When the adsorbed product of the step Si2H6 → SiH3* + SiH3* on clean TiN(100) slab (coverage = 0.86/nm2) is calculated with r2SCAN on r2SCAN+rVV10 geometries (remark: the product may have lower forms), the work function with the adsorbate is 3.36 eV.

When reacted WCl6 (split into Cl5W (on Co and Si) and Cl (on Si)) on bare CoSi2(111), ending in a Si-Co-Si trilayer (coverage 0.91 per nm²) is calculated with r2SCAN on r2SCAN+rVV10 geometries (remark: other products may be lower), the work function with the adsorbate is 5.72 eV.

When intact adsorbed SiH3(NEt2) on Ru(0001)-(1×1)-H with H in all fcc hollows (coverage = 0.99/nm2) is calculated with r2SCAN on r2SCAN+rVV10 geometries, the work function with the adsorbate is 4.01 eV.

When intact adsorbed AlMe3 on adsorbate-free W(110) (coverage = 0.88/nm2) is calculated with r2SCAN on r2SCAN+rVV10 geometries (remark: at best metastable, as a reacted form is lower), the work function with the adsorbate is 4.23 eV.

We ran r2SCAN on r2SCAN+rVV10 geometries on intact adsorbed WCl6 on clean NiAl(110) slab (coverage = 1.08/nm2) (remark: partly dissociated, with a bond stretched by over 18%; may be in another magnetic state; at best metastable, as a reacted form is lower) and found that its work function with the adsorbate is 5.59 eV.

When intact adsorbed Si(OEt)4 on clean cubic TaN(100) in a distorted geometry (coverage = 0.65/nm2) is calculated with r2SCAN on r2SCAN+rVV10 geometries (remark: the thin slab distorts; the surface is metastable, as it has a lower form), the work function with the adsorbate is 2.43 eV.

When intact adsorbed SiMe3(OMe) on clean C54-TiSi₂(001) (coverage = 0.64/nm2) is calculated with r2SCAN on r2SCAN+rVV10 geometries (remark: the thin slab distorts; the surface is metastable, as it has a lower form; at best metastable, as a reacted form is lower; a bond of the surface opens), the work function with the adsorbate is 3.12 eV.